Task: estimate the revPBE result for the (100) face of IrSbS in Pmn2_1 (5.8 Å film).
Answer: work function 4.61 eV

Q: What does DFT (PBEsol) give for the (10-10) surface of wurtzite BeO in P63mc (7.0 Å film)?
A: The electron affinity is 1.42 eV.
When BeO (P63mc) is measured, the electron affinity is 1.5 eV.